Calculated properties

monoclinic SrAuO2 (C2/m), at 300 K / r²SCAN / third-order anharmonic force in classically sampled thermal configurations as a percent of the harmonic force 19 / % of heat-carrying phonon scattering from 4ph processes 8 / percentage of lattice thermal conductivity from wave-like tunnelling 3
rhombohedral NaTlS2 (R-3m), at 300 K / r²SCAN / third-order anharmonic force in classically sampled thermal configurations as a percent of the harmonic force 26 / % of heat-carrying phonon scattering from 4ph processes 10 / percentage of lattice thermal conductivity from wave-like tunnelling 17
K2NaAlP2 (Ibam), at 300 K / r2SCAN+rVV10 / third-order anharmonic force in classically sampled thermal configurations as a percent of the harmonic force 23 / % of heat-carrying phonon scattering from 4ph processes 8 / percentage of lattice thermal conductivity from wave-like tunnelling 5
monoclinic La2Cu2O5 (C2/m), at 300 K / r²SCAN / third-order anharmonic force in classically sampled thermal configurations as a percent of the harmonic force 17 / % of heat-carrying phonon scattering from 4ph processes 5 / percentage of lattice thermal conductivity from wave-like tunnelling 6
tetragonal AgZn2BO4 (I-42m), at 300 K / r²SCAN / third-order anharmonic force in classically sampled thermal configurations as a percent of the harmonic force 17 / % of heat-carrying phonon scattering from 4ph processes 13 / percentage of lattice thermal conductivity from wave-like tunnelling 3
rhombohedral Ag4SnP10 (R3m), at 600 K / r²SCAN / third-order anharmonic force in classically sampled thermal configurations as a percent of the harmonic force 24 / % of heat-carrying phonon scattering from 4ph processes 21 / percentage of lattice thermal conductivity from wave-like tunnelling 15
tetragonal Sm4Si2O7S3 (I41/amd), at 300 K / r²SCAN / third-order anharmonic force in classically sampled thermal configurations as a percent of the harmonic force 14 / % of heat-carrying phonon scattering from 4ph processes 27 / percentage of lattice thermal conductivity from wave-like tunnelling 36
tetragonal MnSnO4 (I-4m2), at 600 K / r2SCAN+U / third-order anharmonic force in classically sampled thermal configurations as a percent of the harmonic force 19 / % of heat-carrying phonon scattering from 4ph processes 15 / percentage of lattice thermal conductivity from wave-like tunnelling 7
PbMgO3 (R3c), at 600 K / r²SCAN / third-order anharmonic force in classically sampled thermal configurations as a percent of the harmonic force 23 / % of heat-carrying phonon scattering from 4ph processes 7 / percentage of lattice thermal conductivity from wave-like tunnelling 9
tetragonal NiSi3P4 (I-42m), at 300 K / r²SCAN / third-order anharmonic force in classically sampled thermal configurations as a percent of the harmonic force 15 / % of heat-carrying phonon scattering from 4ph processes 4 / percentage of lattice thermal conductivity from wave-like tunnelling 0.00
tetragonal ordered Sr0.8Ca0.2F2 (I4/m), at 600 K / r²SCAN / third-order anharmonic force in classically sampled thermal configurations as a percent of the harmonic force 30 / % of heat-carrying phonon scattering from 4ph processes 13 / percentage of lattice thermal conductivity from wave-like tunnelling 24
AgCrO2 (P2/c), at 300 K / r2SCAN+U / third-order anharmonic force in classically sampled thermal configurations as a percent of the harmonic force 16 / % of heat-carrying phonon scattering from 4ph processes 17 / percentage of lattice thermal conductivity from wave-like tunnelling 0.00
Mg2C (Fm-3m), at 300 K / r²SCAN / third-order anharmonic force in classically sampled thermal configurations as a percent of the harmonic force 15 / % of heat-carrying phonon scattering from 4ph processes 9 / percentage of lattice thermal conductivity from wave-like tunnelling 3
orthorhombic Ga2SiO4F2 (Pnma), at 300 K / r²SCAN / third-order anharmonic force in classically sampled thermal configurations as a percent of the harmonic force 13 / % of heat-carrying phonon scattering from 4ph processes 4 / percentage of lattice thermal conductivity from wave-like tunnelling 4
orthorhombic SrCu2O3 (Cmmm), at 300 K / r²SCAN / third-order anharmonic force in classically sampled thermal configurations as a percent of the harmonic force 20 / % of heat-carrying phonon scattering from 4ph processes 6 / percentage of lattice thermal conductivity from wave-like tunnelling 3
LaAsO3 (P21/m), at 300 K / r²SCAN / third-order anharmonic force in classically sampled thermal configurations as a percent of the harmonic force 16 / % of heat-carrying phonon scattering from 4ph processes 16 / percentage of lattice thermal conductivity from wave-like tunnelling 15
tetragonal ordered CdSn0.5Si0.5P2 (I-4), at 600 K / r²SCAN / third-order anharmonic force in classically sampled thermal configurations as a percent of the harmonic force 24 / % of heat-carrying phonon scattering from 4ph processes 21 / percentage of lattice thermal conductivity from wave-like tunnelling 2
monoclinic Rb3Ce2YTe6 (C2/m), at 600 K / r2SCAN+rVV10 / third-order anharmonic force in classically sampled thermal configurations as a percent of the harmonic force 30 / % of heat-carrying phonon scattering from 4ph processes 17 / percentage of lattice thermal conductivity from wave-like tunnelling 18
NASICON-type MgTi4(PO4)6, at 600 K / r²SCAN / third-order anharmonic force in classically sampled thermal configurations as a percent of the harmonic force 19 / % of heat-carrying phonon scattering from 4ph processes 30 / percentage of lattice thermal conductivity from wave-like tunnelling 53
rhombohedral Co2FeSnO6 (R3), at 300 K / r2SCAN+U / third-order anharmonic force in classically sampled thermal configurations as a percent of the harmonic force 14 / % of heat-carrying phonon scattering from 4ph processes 3 / percentage of lattice thermal conductivity from wave-like tunnelling 2
trigonal CaTiTeO6 (P312), at 300 K / r²SCAN / third-order anharmonic force in classically sampled thermal configurations as a percent of the harmonic force 14 / % of heat-carrying phonon scattering from 4ph processes 4 / percentage of lattice thermal conductivity from wave-like tunnelling 3
24R-SiC (R3m), at 300 K / r²SCAN / third-order anharmonic force in classically sampled thermal configurations as a percent of the harmonic force 11 / % of heat-carrying phonon scattering from 4ph processes 1 / percentage of lattice thermal conductivity from wave-like tunnelling 0.00
cubic ZrRhAs (F-43m), at 600 K / r²SCAN / third-order anharmonic force in classically sampled thermal configurations as a percent of the harmonic force 18 / % of heat-carrying phonon scattering from 4ph processes 12 / percentage of lattice thermal conductivity from wave-like tunnelling 1
rhombohedral ordered Mg2Ge0.5Si0.5 (R-3m), at 600 K / r²SCAN / third-order anharmonic force in classically sampled thermal configurations as a percent of the harmonic force 28 / % of heat-carrying phonon scattering from 4ph processes 11 / percentage of lattice thermal conductivity from wave-like tunnelling 9